Simulation summary

| compound | symmetry | system | method | remark | result |
|---|---|---|---|---|---|
| zinc-blende BP | F-43m | interstitial Ru | HSE06 hybrid DFT | a lower state may be missing; this method missed its lab check on levels | zero-phonon line energy E_ZPL for capture of an electron by the defect with charge +1 1.30 eV; relaxation energy for electron capture in charge state +1 0.27 eV; mean phonon energy ħω for electron capture at q = +1 39 meV; lower bound on the Huang–Rhys factor S for electron capture in charge state +1 7.0; classical energy barrier to non-radiative electron capture by the defect in charge state +1 0.97 eV; emission maximum assuming radiative electron capture by a center of charge +1 1.03 eV |
| 2H-molybdenum(IV) sulfide | P6_3/mmc | Bi substitutional on Mo (BiMo) | HSE06 hybrid DFT | this method missed its lab check on levels | zero-phonon line energy E_ZPL for capture of an electron by the defect with charge 0 0.99 eV; relaxation energy for electron capture in charge state 0 0.03 eV; emission maximum assuming radiative electron capture by a center of charge 0 0.96 eV; emission FWHM at 300 K for electron capture in charge state 0 0.09 eV |